DFT-r2SCAN run on intermetallic Cu3Ag2Au2 (space group C2/m, monoclinic) finished: mean Bader basin volume (Cu) = 11.8 Å³, mean Bader basin volume (Ag) = 15.7 Å³, mean Bader basin volume (Au) = 18.9 Å³
DFT-r2SCAN run on YbNiAl (space group P-62m) finished: mean Bader basin volume (Yb) = 15.7 Å³, mean Bader basin volume (Ni) = 22.9 Å³, mean Bader basin volume (Al) = 13.9 Å³
r2SCAN+U run on CsTi3Si2O25P6 (space group C2/c, monoclinic) finished: mean Bader basin volume (Cs) = 37.5 Å³, mean Bader basin volume (Ti) = 7.2 Å³, mean Bader basin volume (Si) = 2.7 Å³, mean Bader basin volume (P) = 2.7 Å³, mean Bader basin volume (O) = 16.2 Å³
DFT-r2SCAN run on La2Co3Si (lanthanum cobalt silicide) (space group R-3m, rhombohedral) finished: mean Bader basin volume (La) = 19.4 Å³, mean Bader basin volume (Co) = 14.8 Å³, mean Bader basin volume (Si) = 16.4 Å³